r2SCAN predicts that monoclinic Si2GeSn [Pm, no. 6] (+4.5% (010) biaxial strain) has a lowest zone-center optical phonon frequency (negative if imaginary) of 55.64 cm-1. MACE-MPA-0 (machine-learned potential) predicts that HfWV2O8 [Pmmm] has a lowest zone-center optical phonon frequency (negative if imaginary) of -148.4 cm-1. PBE+D3(BJ) predicts that TiPtS4 [P2/m] (at 3 GPa) has a lowest zone-center optical phonon frequency (negative if imaginary) of -198.8 cm-1. PBE predicts that zinc blende BP (+1.5% (001) biaxial strain) has a lowest zone-center optical phonon frequency (negative if imaginary) of 779.4 cm-1 and an orientationally averaged electronic relative permittivity εr,∞ of 9.182. Experiment gives unstrained BP (zinc-blende, F-43m) an electronic permittivity of 8.2. r2SCAN gives trigonal AlGaPSb [P3m1, no. 156] a lowest zone-center optical phonon frequency (negative if imaginary) of 67.26 cm-1. CHGNet 0.3.0 (machine-learned potential) predicts that antifluorite SnMg2 (at 3 GPa) has a lowest zone-center optical phonon frequency (negative if imaginary) of 197.4 cm-1. PBEsol gives Sc2MgS4 thiospinel (Fd-3m symmetry before optimization) a lowest zone-center optical phonon frequency (negative if imaginary) of 86.47 cm-1, an orientationally averaged electronic relative permittivity εr,∞ of 6.607, a zero-frequency electronic refractive index (directional average) of 2.571 and a ne − no of 0.000. GFN1-xTB (tight binding) gives trigonal B2NP [P3m1, no. 156] (ε_[1-100] = +1%, uniaxial) a lowest zone-center optical phonon frequency (negative if imaginary) of 266.6 cm-1. LDA predicts that tetragonal WZrC2 [P4/mmm, no. 123] has a lowest zone-center optical phonon frequency (negative if imaginary) of 169.4 cm-1. PET-OMAD-S+D3(BJ) (machine-learned potential) gives cubic CaY2S4 [Fd-3m, no. 227] a lowest zone-center optical phonon frequency (negative if imaginary) of 46.40 cm-1. PBE gives trigonal In2CuAu [P-3m1, no. 164] a lowest zone-center optical phonon frequency (negative if imaginary) of 83.82 cm-1. PBE+D3(BJ) predicts that beta-GaS has a lowest zone-center optical phonon frequency (negative if imaginary) of 22.42 cm-1. SevenNet-l3i5 (machine-learned potential) predicts that hcp Li [P63/mmc, no. 194] (+1.2% (11-20) biaxial strain) has a lowest zone-center optical phonon frequency (negative if imaginary) of 80.61 cm-1. GFN1-xTB (tight binding) gives fluorite-type CoSi2 [Fm-3m, no. 225] (+1.5% (001) biaxial strain, out-of-plane dimension fixed) a lowest zone-center optical phonon frequency (negative if imaginary) of 272.5 cm-1. PET-OMat-S (machine-learned potential) gives CdHgSe2 [P-4m2] (-1.5% biaxial strain in the (001) plane) a lowest zone-center optical phonon frequency (negative if imaginary) of 25.35 cm-1. PET-OMat-S (machine-learned potential) predicts that monoclinic RuMoSe2Te2 [P2/m, no. 10] has a lowest zone-center optical phonon frequency (negative if imaginary) of 99.87 cm-1.